We ran r2SCAN on Ti₆C₅Se (space group C2/m, #12) and found that its V/N is 11.3 A^3/atom.

When Zn2LaBiO6 (space group R-3) (+5.4% shear strain between [11-20] and [1-100]) is calculated with PBEsol (remark: doubtful), the directionally averaged hole effective mass (harmonic mean) is 1.470 mₑ.

We ran PBEsol on Ta₂Mn₃Al intermetallic (space group Cmmm, #65) and found that its net spin moment is 0.29 μ_B/atom.

When Sc₂TaCo intermetallic (space group Imm2, #44) is calculated with PBEsol, the polycrystalline transverse sound velocity is 2.690 km/s and the Debye characteristic temperature from elastic data is 342.6 K.

We ran MACE-MPA-0 (machine-learned potential) on TiAlMo₅ intermetallic (space group Fmm2, #42) and found that its V/N is 15.7 A^3/atom.

We ran PBEsol on Ba2GaTaO6 (space group Fm-3m) (remark: without LO-TO splitting) and found that its highest-frequency Γ mode without LO–TO splitting is 789 cm^-1.

When ordered HgSe₀.₈Te₀.₂ (space group Immm, #71) is calculated with TASK (remark: doubtful), the average DOS within approximately ±0.2 eV of the Fermi level is 0.427 states/eV per atom.

We ran r2SCAN+rVV10 on Nb2Pt2Se5Te3 (space group P3m1) and found that its elastic stiffness c33 is 29.55 GPa, its elastic stiffness c44 is 14.96 GPa and its Hill-averaged Poisson ratio is 0.243.

When Pt3Pd2In (space group Fddd) (-3% biaxial strain in the (001) plane) is calculated with r2SCAN (remark: doubtful), the strain energy is 23.07 meV/atom.

When CoIrSb₂O₈ (space group P1̄, #2) ((010) plane strained biaxially by +1.5%, remaining dimensions unchanged) is calculated with LDA, the average DOS within approximately ±0.4 eV of the Fermi level is 0.531 states/eV per atom.

When SrPdF₆ (strontium palladium fluoride) (space group R3̄m, #166) is calculated with LDA, the calculated lowest direct bandgap is 1.940 eV.

When Au₂HgSiS₃Se (space group Cm, #8) (with the lattice vectors of Ag₂HgSiS₃Se) is calculated with BEEF-vdW, the calculated energy band gap is 0.28 eV.

We ran PBEsol on AuSnSb (gold tin antimonide) (space group F4̄3m, #216) and found that its Hill-averaged Poisson ratio is 0.432, its polycrystalline longitudinal sound velocity is 3.151 km/s, its polycrystalline transverse sound velocity is 1.087 km/s and its Debye characteristic temperature from elastic data is 125.3 K.

We ran r2SCAN+D3(BJ) on ZrSPo (space group Pnma, #62) and found that its calculated density is 6.488 g/cm^3, its nearest-neighbor distance averaged over all atoms is 2.698 Å, its a-axis length is 6.627 Å, its b-axis length is 3.859 Å, its cell length c is 13.30 Å and its average nearest-neighbor distance at the 3-coordinate Po site is 3.016 Å.

When SnPbSSe (space group Pmmn, #59) is calculated with PBEsol, the V/N is 25.9 A^3/atom.

When BaZrGeO₅ (space group C2/c, #15) is calculated with PBEsol, the median photon energy hν for optical transitions is 8.811 eV.